Computed values

formula, case, method, ballistic conductance per area (across the (001) plane) [×10¹⁵ S/m²], ballistic conductance per area (across the (110) plane) [×10¹⁵ S/m²], ballistic conductance per area (across the (111) plane) [×10¹⁵ S/m²]
half-Heusler MgCuBi, r2SCAN structure, r2SCAN+SOC, 0.166, 0.187, 0.200